First-principles data

formula & symmetry & system & measured & theory & elastic shear modulus [GPa] & Young's modulus [GPa] \\
\hline
half-Heusler YAuPb & - & - & - & r²SCAN & 39 & 101 \\
TiCuGe & P6$_3$/mmc & - & - & r²SCAN & 80 & 203 \\
TaW$_6$Os$_2$Ga & R3m & - & - & r²SCAN & 150 & 386 \\
ZrCu$_4$In & F-43m & - & - & r²SCAN & 43 & 116 \\
Lu$_2$AsO$_2$ & I4/mmm & spin-unpolarized & - & r²SCAN & 30 & 80 \\
B2 NiBe & - & - & Young's modulus 186 GPa (B2) & r²SCAN & 71 & 190 \\
CeCo3Ni2 & P6/mmm & - & - & r²SCAN & 41 & 113 \\
YMgB & P-3m1 & - & - & r²SCAN & 42 & 104 \\